Simulation summary

With HSE06+D3(BJ), we obtain for a Bi$_\text{Te}$ center (next to 3 In) in GaIn$_{3}$TeSe$_{3}$ [Cm, No. 8] (1 in 6) a calculated E$_{LUMO}$ − E$_{HOMO}$ of 0.000 eV.
With rVV10, we obtain for Pt2S2SeTe [P2/m] a density of states N(E) averaged over approximately E$_{F}$ ± 0.4 eV of 0.296 states/eV per atom.
Calculations on a Ge$_\text{N}$ center in La$_{5}$NO$_{2}$S$_{4}$ [P$\bar{1}$, No. 2] (1 in 4) with r2SCAN meta-GGA yield a total spin moment m$_{s}$ of the cell of 1 Bohr magnetons and a maximum site-projected spin moment of 0.372 Bohr magnetons.
With PBEsol+DMFT, we obtain for Fe$_{2}$SrOS$_{2}$ [Pmmn, No. 59] (remark: not the ground state) a highest long-lived on-site d-electron moment in the paramagnetic (PM) phase of 3.257 Bohr magnetons and a max. d-shell μ$_{inst}$ of 3.357 Bohr magnetons.
With vdW-DF-C09, we obtain for a Pb$_\text{Sn}$ center (site 3 of 4) in Sn$_{6}$AuNi [C2/m, No. 12] (1 in 24) (remark: doubtful: it includes the strain energy of another functional's geometry) a substitution energy of 0.34 eV.
With r2SCAN+SOC, we obtain for Mo substituting for Zr (site 2 of 2) in Zr4AuC2As [P-6m2] (1 in 16) (remark: doubtful: it includes the strain energy of another functional's geometry) a substitution energy of 1.61 eV.
With TPSS, we obtain for a Ga$_\text{Sn}$ center in a sheet of SnInTe (1 in 8) (remark: doubtful) a work function of 4.92 eV.
With HSE06 hybrid DFT, we obtain for Br substituting for S (next to 4 Mg) in Mg3Cd3S2Se4 [P3m1] (1 in 8) a calculated maximum bandgap in the neighbourhood of the Fermi energy of 1.764 eV and a calculated E$_{LUMO}$ − E$_{HOMO}$ of 0.000 eV.
With r2SCAN meta-GGA, we obtain for Sc substituting for Y in YB4 [P4/mbm] (1 in 8) an a of 7.082 Å, a length of lattice vector c of 4.006 Å, a mean dopant–neighbour distance over the 18 closest atoms of 2.798 Å and a ΔV/V (per-atom volumes) of -0.882 %.
Calculations on BiAgMg(001) surface [P4/nmm, No. 129] (20.6 Å film) with r2SCAN meta-GGA yield a density of states N(E) averaged over approximately E$_{F}$ ± 0.2 eV of 0.175 states/eV per atom.
Calculations on a Ti$_\text{W}$ center in Rh$_{3}$W [P6$_{3}$/mmc, No. 194] (1 in 6) with r2SCAN+rVV10 yield a substitution energy of -1.87 eV.
Calculations on a Va$_\text{H}^{0}$ center in LiF$_{2}$H [P6$_{3}$/mmc, No. 194] (32-atom cell) with GGA-PBEsol yield a total spin moment m$_{s}$ of the cell of 1 Bohr magnetons and a maximum site-projected spin moment of 0.460 Bohr magnetons.
With DFT-LDA, we obtain for V3Au2 [I4/mmm] (remark: doubtful: it includes the strain energy of another functional's geometry) a formation enthalpy of -0.09 eV atom⁻¹.
Calculations on Zn3Cd3SeSTe4 [Cm] with MACE-MPA-0 (machine-learned potential) yield a Voigt–Reuss–Hill shear modulus of 15.82 GPa, a Hill Young's modulus E$_{H}$ of 42.24 GPa, a Γ-point frequency of the computational cell's topmost phonon branch of 238.0 1/cm, a ν (Hill average) of 0.335, a longitudinal wave velocity of the polycrystalline aggregate of 3.478 km/s and a transverse wave speed c$_{T}$ in a polycrystalline solid of 1.733 km/s.
With HISS, we obtain for a thin (100)-oriented layer of CuAuRb$_{2}$Te$_{2}$ (about 8 Å thick (on the ordered crystal's own axes), with Tl for the outermost Rb) an absorptance of the freestanding film at 589 nm of 9.000 % and an absorptance of the freestanding film at 193 nm of 7.898 %.
Calculations on a Sn$_\text{Mg}$ center in Ga$_{3}$Pd$_{2}$RhMg$_{3}$ [P$\bar{6}$2m, No. 189] (1 in 9) with r2SCAN meta-GGA yield a density of states N(E) averaged over approximately E$_{F}$ ± 0.4 eV of 0.362 states/eV per atom.
With DFT-LDA, we obtain for a Va$_\text{Al}^{0}$ center (14-fold site) in Al$_{3}$Co$_{2}$Mn [P4/mmm, No. 123] (24-atom cell) a density of states N(E) averaged over approximately E$_{F}$ ± 0.4 eV of 0.582 states/eV per atom, a spin polarization ratio near the Fermi energy of -22.03 %, a total spin moment m$_{s}$ of the cell of 8.501 Bohr magnetons and a maximum site-projected spin moment of 2.129 Bohr magnetons.
With r2SCAN-L, we obtain for Ni$_{2}$SnSe$_{3}$(0001) surface [P$\bar{3}$m1, No. 164] (5.1 Å film) (remark: doubtful: it includes the strain energy of another functional's geometry) a surface energy of 0.28 J m-2.
Calculations on S substituting for I in Cs2TeI6 [Fm-3m] (1 in 24) with GGA-PBEsol (remark: doubtful: the moment doesn't fit the electron count, so bands are partly filled on this k-mesh) yield a total spin moment m$_{s}$ of the cell of 0.611 Bohr magnetons and a maximum site-projected spin moment of 0.151 Bohr magnetons.
Calculations on a Bi$_\text{Sn}$ center (site 1 of 4) in ordered Sn$_{0.4}$Ge$_{0.6}$ [Cm, No. 8] (1 in 12) with GGA-PBEsol yield a substitution energy of 0.80 eV.
With HISS, we obtain for Al$_{2}$Ga$_{2}$BAs$_{5}$(11$\bar{2}$0) surface [R3m, No. 160] (3.9 Å film) a calculated band gap E$_{g}$ of 2.49 eV.
Calculations on HgCd$_{2}$O$_{3}$ [R$\bar{3}$m, No. 166] with DFT-LDA yield a density of states N(E) averaged over approximately E$_{F}$ ± 0.2 eV of 0.153 states/eV per atom.
With MACE-MPA-0 (machine-learned potential), we obtain for a Be$_\text{Au}$ center in A15 AuTa$_{3}$ (1 in 8) a substitution energy of 0.12 eV.
With rev-vdW-DF2, we obtain for FeB-type hafnium monosilicide(001) surface [Pnma, No. 62] (7.8 Å film) a work function of 4.30 eV.